DFT results

r²SCAN run on TaNbIr2 (space group P4/mmm) finished: atomic volume = 16 Å^3/atom